α-cristobalite SiO2(101) surface with 4.9 single silanols/nm², etch step (*O)SiF3 + HCl(g) + H2O(g) → *OH + H2O(g) + SiClF3(g) (HCl breaking the last Si-O back bond, with H2O as the proton's relay; once the site has reacted with 2 HF), lateral cell size: 1.63 nm² / r²SCAN+rVV10 / length of the newly formed O–H bond in the product 0.98 Å